tetragonal CdInGaSnAs4 in I-4 by DFT-LDA -> V/N 25.8 A^3/atom
monoclinic Cu2ZrS3 in C2/m by DFT (PBEsol) -> average electron effective mass 0.79 m_e
rhombohedral RaAl2Br6 in R3 by r²SCAN+D3(BJ) -> V/N 36.9 A^3/atom
SrLaAuS3 in Cmcm by MACE-MPA-0 (machine-learned potential) -> V/N 25.0 A^3/atom
tetragonal Ca4GeAs in P4/mmm by BEEF-vdW -> DOS within ~0.2 eV of E_F 0.462 states/eV per atom
rhombohedral MgCd5ZnTe7 in R3m by DFT (PBEsol) -> V/N 33.1 A^3/atom
orthorhombic AgCd2GaTe4 in Pmn21 by DFT (r2SCAN) -> m_h* (harmonic average over directions) 0.238 m_e
In5AlN6 in Pmm2 by DFT (PBEsol) -> minimum optical phonon frequency ω_min at the Γ point (imaginary modes negative) 65.93 cm⁻¹
tetragonal AuCu2SbS4 in I-42m, uniaxially strained by +2% along [001] by PET-MAD-S 1.6 (machine-learned potential) (remark: without LO-TO splitting) -> highest-frequency Γ mode without LO–TO splitting 315 cm⁻¹
Ti2S in P-3m1 by HSE12+SOC -> DOS within ~0.2 eV of E_F 0.242 states/eV per atom
monoclinic TiVSi2 in P2/m by DFT (r2SCAN) -> lattice parameter a 2.732 Å, lattice parameter b 3.689 Å, cell parameter along the c axis 5.534 Å, ρ 4.711 g cm⁻³, mean nearest-neighbor separation 2.517 Å, β (conventional cell) 101.7 deg
hexagonal GaBr2I in P63/mmc by hybrid DFT (HSE06) -> calculated minimum vertical band gap 2.034 eV
monoclinic Pb2CdSn3Te6 in C2/m by PET-MAD-S 1.6 (machine-learned potential) -> minimum optical phonon frequency ω_min at the Γ point (imaginary modes negative) -25.64 cm⁻¹
orthorhombic CsRbNa2Ti2O6 in Amm2 by hybrid DFT (HSE06) -> formation energy per atom -2.51 eV per atom
tetragonal Cd2HfZn3 in P4/mmm by mBEEF -> DOS within ~0.2 eV of E_F 0.292 states/eV per atom
Li2InAlSe3S in P1 by DFT (r2SCAN) -> average bond length from S to its 4 closest atoms 2.415 Å
triclinic SiGeS3Se in P1 by PET-MAD-S 1.6+D3(BJ) (machine-learned potential) -> V/N 26.5 A^3/atom
Sn3Ge2Si7 in Cm by DFT (r2SCAN) -> lattice parameter a 13.43 Å, lattice parameter b 4.049 Å, cell parameter along the c axis 11.56 Å, ρ 4.067 g cm⁻³, mean nearest-neighbor separation 2.433 Å, β (conventional cell) 115.0 deg
Y4Ga2Al in R-3m by hybrid DFT (HSE06) -> calculated band-gap energy 0.00 eV
orthorhombic AgAl in Cmcm by OFR2 (remark: doubtful) -> mean Fermi velocity ⟨v_F⟩ 10.68 10⁵ m/s
orthorhombic Ir2CuZn3 in Cmmm by hybrid DFT (HSE06) -> calculated band-gap energy 0.00 eV
cubic Fe3Ge in Pm-3n by hybrid DFT (HSE06) -> formation energy per atom -0.12 eV per atom
tetragonal FeNiSi2 in P4/mmm by SCAN -> magnetic moment 0.36 μ_B/atom
rhombohedral LaPd2Si in R-3m by DFT (PBEsol) -> compression modulus 108 GPa